formula, system, method, remark, E_seg vs. substitutional solute in bulk Mo (E_seg < 0: segregation favored) [eV]
Ge at a Σ = 11 (113)[11̄0] symmetric tilt GB in body-centred cubic Mo, "solute on the Mo site 1.5 Å away from the interface plane, boundary area of 0.99 nm² per solute atom", r²SCAN, this method missed its lab check, -0.62